According to LAK on r2SCAN geometries, an In atom (bonded to 6 O at 2.07 to 2.51 Å) in In-Ga-Zn oxide (amorphous, 2:1:1 metal atomic ratio) (no defects, quench #1) (remark: such values missed their lab check, which had only other elements; a learned potential made the glass; the sign means little, as η is near 1) has a quadrupole coupling constant C_Q of ¹¹⁵In of 221 MHz. According to r²SCAN, an In atom (neighbours O at 2.11, 2.16, 2.19 and 2.29 Å; H at 1.77 Å; nearest metal Zn at 3.12 Å; 1.77 Å from the defect) at interstitial H (charge -1; as H on metal; nearest metals In at 1.8 Å, In at 2.9 Å, Zn at 3.3 Å, In at 3.4 Å and Zn at 3.5 Å) in InGaZnO$_4$ (amorphous, low density, 5.24 g/cm³) (remark: such values missed their lab check, which had only other elements; a learned potential made the glass; usually not the lowest form at this charge) has a quadrupole coupling constant C_Q of ¹¹⁵In of -318 MHz and an electric-field-gradient (EFG) asymmetry η of 0.77. According to r2SCAN with semicore states, an In atom (bonded to 6 O at 2.06 to 2.61 Å) in a-In$_2$O$_3$ (no defects, quench #4) (remark: such values missed their lab check, which had only other elements; a learned potential made the glass) has a quadrupole coupling constant C_Q of ¹¹⁵In of 199 MHz. According to HSE06 on r2SCAN geometries, an In atom (neighbours O at 2.01, 2.05, 2.08 and 2.11 Å; nearest metal Ga at 3.21 Å; 2.72 Å from the defect) at an O vacancy (charge +2; the missing O was bonded to 4 In; nearest metals In at 2.4 Å, In at 2.6 Å, In at 2.6 Å, In at 2.7 Å and Ga at 3.8 Å) in In-Ga-Zn oxide (amorphous, 3:2:1 metal atomic ratio) (remark: such values missed their lab check, which had only other elements; a learned potential made the glass; the sign means little, as η is near 1) has a quadrupole coupling constant C_Q of ¹¹⁵In of 330 MHz and an electric-field-gradient (EFG) asymmetry η of 0.95. According to LAK on r2SCAN geometries, an In atom (bonded to 7 O; to 6 O without the defect; 3.15 Å from the defect) at an O vacancy holding one H (charge +1; as H on metal; the missing O was bonded to 2 In and 2 Ga; nearest metals In at 2.2 Å, Ga at 2.4 Å, Ga at 2.4 Å, In at 2.8 Å and Ga at 3.4 Å) in amorphous indium gallium oxide with an atomic In:Ga ratio of 1:1 (remark: such values missed their lab check, which had only other elements; a learned potential made the glass) has a quadrupole coupling constant C_Q of ¹¹⁵In of -227 MHz. At the HSE06 on r2SCAN geometries level, an In atom (bonded to 6 O; to 5 O without the defect; 2.99 Å from the defect) at interstitial H (charge -1; as a hydroxyl; nearest metals In at 2.4 Å, In at 2.6 Å, In at 2.6 Å, In at 2.9 Å and In at 3.0 Å) in amorphous In-Zn oxide (In:Zn = 5:1) (remark: such values missed their lab check, which had only other elements; a learned potential made the glass; it may ionize in a larger cell; metals trap two of the electrons, and in HSE06 such forms are almost never as stable as charge +1; includes a lasting rearrangement of the glass; the sign means little, as η is near 1) shows a quadrupole coupling constant C_Q of ¹¹⁵In of -69 MHz. According to HSE06 on r2SCAN geometries, an In atom (bonded to 5 O; 3.67 Å from the defect) at an O vacancy holding two H (charge +2; as one H on metal and a hydroxyl; the missing O was bonded to 2 In, 1 Ga and 1 Zn; nearest metals In at 2.1 Å, Zn at 2.2 Å, In at 2.2 Å, Ga at 2.4 Å and Ga at 3.7 Å) in In-Ga-Zn oxide (amorphous, 10:1:1 metal atomic ratio) (remark: such values missed their lab check, which had only other elements; a learned potential made the glass; the sign means little, as η is near 1) has a quadrupole coupling constant C_Q of ¹¹⁵In of 177 MHz. At the r²SCAN level, an In atom (bonded to 5 O; 2.59 Å from the defect) at interstitial H (charge +1; as a hydroxyl; nearest metals Zn at 2.1 Å, Zn at 2.4 Å, In at 2.6 Å, In at 2.7 Å and Zn at 2.7 Å) in amorphous indium zinc oxide with an atomic In:Zn ratio of 1:3 (remark: such values missed their lab check, which had only other elements; a learned potential made the glass; includes a lasting rearrangement of the glass) shows a quadrupole coupling constant C_Q of ¹¹⁵In of -181 MHz and an electric-field-gradient (EFG) asymmetry η of 0.41. At the HSE06 on r2SCAN geometries level, an In atom (bonded to 6 O at 2.12 to 2.39 Å) in In-Ga-Zn oxide (amorphous, 4:2:3 metal atomic ratio) (no defects, quench #4) (remark: such values missed their lab check, which had only other elements; a learned potential made the glass) shows a quadrupole coupling constant C_Q of ¹¹⁵In of -190 MHz. At the r²SCAN level, an In atom (bonded to 6 O; 2.73 Å from the defect) at interstitial H (charge +1; as a hydroxyl; nearest metals In at 2.6 Å, Zn at 2.7 Å, In at 2.7 Å, In at 2.7 Å and In at 2.8 Å) in In-Ga-Zn oxide (amorphous, 2:1:2 metal atomic ratio) (remark: such values missed their lab check, which had only other elements; a learned potential made the glass) shows a quadrupole coupling constant C_Q of ¹¹⁵In of -139 MHz and an electric-field-gradient (EFG) asymmetry η of 0.86. According to HSE06 on r2SCAN geometries, an In atom (bonded to 5 O at 2.04 to 2.23 Å) in In-Ga-Zn oxide (amorphous, 4:1:1 metal atomic ratio) (no defects, quench #4) (remark: such values missed their lab check, which had only other elements; a learned potential made the glass) has a quadrupole coupling constant C_Q of ¹¹⁵In of -219 MHz. According to r²SCAN, an In atom (bonded to 6 O; 3.08 Å from the defect) at interstitial H (charge +1; as a hydroxyl; nearest metals Zn at 2.4 Å, In at 2.6 Å, Ga at 2.7 Å, In at 3.1 Å and In at 3.1 Å) in amorphous In-Ga-Zn oxide (In:Ga:Zn = 3:1:1) (remark: such values missed their lab check, which had only other elements; a learned potential made the glass) has a quadrupole coupling constant C_Q of ¹¹⁵In of 272 MHz and an electric-field-gradient (EFG) asymmetry η of 0.54. According to r²SCAN, an In atom (bonded to 5 O; 3.55 Å from the defect) at an O vacancy holding two H (charge 0; as two H on metals; the missing O was bonded to 3 In; nearest metals In at 2.0 Å, In at 2.3 Å, In at 2.8 Å, Zn at 3.5 Å and Zn at 3.6 Å) in amorphous indium zinc oxide with an atomic In:Zn ratio of 1:5 (remark: such values missed their lab check, which had only other elements; a learned potential made the glass) has a quadrupole coupling constant C_Q of ¹¹⁵In of 233 MHz and an electric-field-gradient (EFG) asymmetry η of 0.43. At the HSE06 on r2SCAN geometries level, an In atom (bonded to 5 O at 2.05 to 2.45 Å) in amorphous indium zinc oxide with an atomic In:Zn ratio of 1:1 (no defects, quench #2) (remark: such values missed their lab check, which had only other elements; a learned potential made the glass; the sign means little, as η is near 1) shows a quadrupole coupling constant C_Q of ¹¹⁵In of 236 MHz. At the LAK on r2SCAN geometries level, an In atom (bonded to 5 O at 2.09 to 2.32 Å) in amorphous indium gallium oxide with an atomic In:Ga ratio of 3:1 (no defects, quench #4) (remark: such values missed their lab check, which had only other elements; a learned potential made the glass) shows a quadrupole coupling constant C_Q of ¹¹⁵In of -131 MHz. According to r²SCAN, an In atom (bonded to 5 O; 3.99 Å from the defect) at interstitial H (charge -1; as a hydroxyl; nearest metals Zn at 2.5 Å, Zn at 2.5 Å, Zn at 2.5 Å, Ga at 3.2 Å and Ga at 3.2 Å) in In-Ga-Zn oxide (amorphous, 1:2:1 metal atomic ratio) (remark: such values missed their lab check, which had only other elements; a learned potential made the glass; metals trap two of the electrons, and in HSE06 such forms are almost never as stable as charge +1; includes a lasting rearrangement of the glass) has a quadrupole coupling constant C_Q of ¹¹⁵In of -134 MHz and an electric-field-gradient (EFG) asymmetry η of 0.35.